1. Co6 Cr1 Ga5 (Cmmm): r2SCAN magnetization M 0.00 μB per atom
2. F8 Na1 Sr2 U1 (I4/mmm): r2SCAN+U (remark: the magnetic order is undecided) magnetization M 0.25 μB per atom
3. S3 Sn4 Te1 (Pm): r2SCAN+rVV10 magnetization M 0.00 μB per atom
4. Cu1 Pr2 Rh2 (Cmce): PBEsol (remark: 4f moments left out) magnetization M 0.00 μB per atom
5. Cd3 Mn1 Te4 (Pmm2): r2SCAN magnetization M 0.00 μB per atom
6. brown phase BaNd₂CuO₅: r2SCAN (remark: 4f moments left out; the magnetic order is undecided) magnetization M 0.11 μB per atom
7. Ge3 Nb1 Ta4 (I4/mcm): r2SCAN magnetization M 0.00 μB per atom
8. GeSi3Te4 (R3m): r2SCAN+rVV10 magnetization M 0.00 μB per atom
9. Cr1 O4 Zr1 (C2/c): r2SCAN+U magnetization M 0.00 μB per atom
10. V2WO6 (P42/mnm): r2SCAN magnetization M 0.00 μB per atom
11. Au1 Se1 Y2 (R3̄m): r2SCAN magnetization M 0.00 μB per atom
12. Ga1 Li1 Zn3 (Cmcm): r2SCAN magnetization M 0.00 μB per atom
13. Cr1 Fe1 O6 Y2 (P2₁/c): r2SCAN+U magnetization M 0.00 μB per atom
14. Ca2 O8 Si3 (C2/m): r2SCAN+rVV10 magnetization M 0.00 μB per atom
15. Ca3 Ga1 N3 (P6₃/m): r2SCAN magnetization M 0.00 μB per atom
16. Cd1 Cu2 Se2 Si1 Te2 (C2): r2SCAN+rVV10 magnetization M 0.00 μB per atom
17. Cl3 Ge2 La4 (P3̄m1): rev-vdW-DF2 magnetization M 0.00 μB per atom
18. Al5 Hf1 Ni2 (I4/mmm): r2SCAN+rVV10 magnetization M 0.00 μB per atom
19. La4ZnTe3 (Cmmm): r2SCAN magnetization M 0.00 μB per atom
20. Ge2 O1 Sc2 Y2 (I4/mmm): r2SCAN magnetization M 0.23 μB per atom
21. fluorite-type UN₂: r2SCAN magnetization M 0.00 μB per atom
22. CsAs2Te4 (P1): r2SCAN+rVV10 magnetization M 0.00 μB per atom
23. WZ InAs: HSE06+D3 magnetization M 0.00 μB per atom
24. Al1 B1 Cu2 S4 (I4̄): r2SCAN+rVV10 magnetization M 0.00 μB per atom